Simulation summary

V10Ga6N [P-31m]; DFT-r2SCAN; TC: 291 K; magnetic transition temperature (MFA): 506 K; Weiss temperature: -136 K; spin wave (SW) bandwidth WSW: 508 meV
Fe1 Ga1 Ir1 Rh1 [No. 216]; DFT-r2SCAN; number of electrons in occupied 3d states per Fe atom: 6.4; occupied Fe 3d band centre relative to EF: -4.38 eV; number of electrons in occupied 4d states per Rh atom: 8.4; occupied Rh 4d band centre relative to EF: -3.44 eV; number of electrons in occupied 5d states per Ir atom: 8.1; occupied Ir 5d band centre relative to EF: -3.68 eV
As6 H4 Mg7 O24 [No. 2]; r²SCAN shifted to the HSE06 gap; principal refractive index at 589 nm (30° from a): 1.66; index of refraction at 589 nm for light polarized 38° from the c-axis: 1.68; n(589 nm) at 40° from the b axis: 1.70
Bi1 La1 Te1 [No. 62]; r²SCAN+rVV10; number of electrons in occupied 5d states per La atom: 2.0; number of electrons in occupied 4f states per La atom: 0.2; occupied La 4f band centre relative to the VBM: -1.69 eV; number of electrons in occupied 6s states per Bi atom: 1.7; occupied Bi 6s band centre relative to the VBM: -10.62 eV; number of electrons in occupied 6p states per Bi atom: 3.2
Ba2 Ca1 O6 Ru1 [No. 225]; DFT-r2SCAN; Ba 5d partial density of states at the Fermi level per eV per Ba atom: 0.12; Ca 3d partial density of states at the Fermi level per eV per Ca atom: 0.044; Ru 4d partial density of states at the Fermi level per eV per Ru atom: 2.31; O 2p partial density of states at the Fermi level per eV per O atom: 0.54
Br2 La2 O1 S1 [No. 26]; r²SCAN+rVV10 shifted to the HSE06 gap; static index of refraction (electronic only): 2.12; electronic dielectric constant: 4.49; refractive index at 589 nm: 2.19; zero-frequency electronic birefringence Δn(0): 0.068; 589 nm birefringence: 0.075; Abbe number: 22
Br5 Cs3 Fe1 [No. 140]; r²SCAN+U+rVV10 shifted to the HSE06 gap; static index of refraction (electronic only): 1.73; electronic dielectric constant: 2.98; refractive index at 589 nm: 1.76; zero-frequency electronic birefringence Δn(0): 0.005; 589 nm birefringence: 0.006; Abbe number: 33
hafnium disulphide [No. 166]; r²SCAN+rVV10; in-plane electron effective mass m*ab: 0.41 mₑ; me*[001]: 0.83 mₑ
V4MoS8 [P63/mmc]; DFT-r2SCAN; E_form: -1.05 eV/atom
Na2MnGa2O6 [C2/m]; r²SCAN+U; splitting between the top valence band and the next same-spin band: 0.07 eV
As3 Sr1 Zn3 [No. 176]; DFT-HSE06; calculated band-gap energy: 0.00 eV
TaNi2Te2Se [P21/m]; r²SCAN+rVV10; Re εr at 633 nm wavelength: 9.8; ε2 at 633 nm: 13
Cl6 Cs2 K3 Tl1 [No. 12]; r²SCAN+rVV10; E_form: -2.10 eV/atom
La2 Mg1 Si3 Zn4 [No. 115]; DFT-r2SCAN; bare plasma frequency ωpl: 2.64 eV; rms electron group velocity at EF: 5.07 ×10⁵ m/s; product of electrical resistivity ρ and carrier mean free path λ: 38.4 ×10⁻¹⁶ Ω m²; lowest plasma frequency ωp: 2.26 eV; maximum Drude plasma frequency: 2.81 eV; best-axis ρλ: 35.2 ×10⁻¹⁶ Ω m²
Cu2CoGa [F-43m]; DFT-r2SCAN; E_form: -0.04 eV/atom
Ag1 F6 Rb1 Ti1 [No. 149]; DFT-r2SCAN; mean Bader effective charge QB of Rb: 0.94 e; mean Bader effective charge QB of Ag: 0.81 e; mean Bader effective charge QB of Ti: 2.54 e; mean Bader effective charge QB of F: -0.72 e
B2 Mn1 O6 Pb2 [No. 12]; r²SCAN+U shifted to the HSE06 gap; index of refraction at 589 nm for light polarized 15° from the c-axis: 2.10; refractive index at 589 nm for light polarized along b: 2.21; principal refractive index at 589 nm (13° from a): 2.28
Ca2 Ga1 Pd1 [No. 160]; r²SCAN+rVV10; mean Bader effective charge QB of Ca: 1.14 e; mean Bader effective charge QB of Pd: -1.63 e; mean Bader effective charge QB of Ga: -0.66 e
C18H14Cl4N2O6 [No. 2]; r²SCAN+rVV10; modulus of elasticity in shear: 6.7 GPa; E-modulus: 17.9 GPa; Poisson's coefficient ν: 0.35; density: 1.74 g/cc; inverse volume compressibility: 14.6 GPa; universal anisotropy index A^U: 14
Rh1 Sn2 Ti6 [No. 189]; DFT-r2SCAN; modulus of elasticity in shear: 58.8 GPa; E-modulus: 153 GPa; Poisson's coefficient ν: 0.30; density: 6.47 g/cc; inverse volume compressibility: 127 GPa; universal anisotropy index A^U: 0.41
Al2 Au2 Ca1 Sr1 [No. 164]; DFT-r2SCAN; E_form: -0.65 eV/atom
B8 Li1 Ta3 [No. 191]; DFT-r2SCAN; small-sphere absorption in water over the 400–700 nm range: 17 μm²/μm³; small-sphere absorption in water over the 700–1350 nm range: 4.1 μm²/μm³
C2 N1 Ti3 [No. 71]; DFT-r2SCAN; Re εr at 633 nm wavelength: 7.4; ε2 at 633 nm: 9.0
F8 Ge1 Zn2 [No. 12]; DFT-r2SCAN; minimum Ge–F interatomic distance: 1.80 Å; minimum Zn–F interatomic distance: 1.96 Å
Co3 Rh1 [No. 221]; DFT-r2SCAN; ⟨V_Bader⟩(Co): 10.8 Å³; ⟨V_Bader⟩(Rh): 15.3 Å³
Al1 La1 Pd2 [No. 194]; DFT-r2SCAN; La-site Vzz: -10.5 ×10²¹ V/m²; La-site field-gradient asymmetry parameter: 0.00; magnitude of the La quadrupole coupling constant: 52.3 MHz; highest NQR transition frequency for La: 11.2 MHz; Pd-site Vzz: 8.56 ×10²¹ V/m²; Pd-site field-gradient asymmetry parameter: 0.00
Br5 Hg2 Tl1 [No. 63]; r²SCAN+rVV10; occupied Br 4p band centre relative to the VBM: -1.64 eV
RbNa2Si17 [Fd-3m]; DFT-r2SCAN; lightness (L*): 61; CIELAB a*: -3; CIELAB b* (+ yellow, − blue): -11; CIELAB chroma: 11
Pa1 Se6 Tl2 U2 [No. 12]; r²SCAN+rVV10; Tl-site Vzz: -4.35 ×10²¹ V/m²; Tl-site field-gradient asymmetry parameter: 0.13
Y2CrGaC [P4/mmm]; DFT-r2SCAN; number of electrons in occupied 4p states per Ga atom: 2.4; occupied Ga 4p band centre relative to EF: -1.81 eV; number of electrons in occupied 2p states per C atom: 3.4; occupied C 2p band centre relative to EF: -3.18 eV
Co2 Cr1 Mo1 [No. 123]; DFT-r2SCAN; E_form: 0.20 eV/atom
Cr1 Mo1 [No. 221]; DFT-r2SCAN; V/N: 13.7 Å^3/atom